* O₂Si≡Si• centre near the SiO2/Si(111) interface, 1.4 Å into the amorphous SiO2 from interface 1, total charge 0, reaction: Si• + HCl → Si-Cl + H: LC-ωPBE (remark: one path at one site in one model; the released atom ends up bonded, not free; an end point may not be fully relaxed; not checked against measurements) energy of the final state relative to the neutral dangling bond alone and HCl in the gas -0.77 eV